Computed values

Q: What does r2SCAN meta-GGA give for a thin (11-20)-oriented layer of Ni2Ga2Al (thickness ≈ 8 Å, indices referred to the ordered cell, In substituted for the outermost Al)?
A: The work function is 4.6 eV.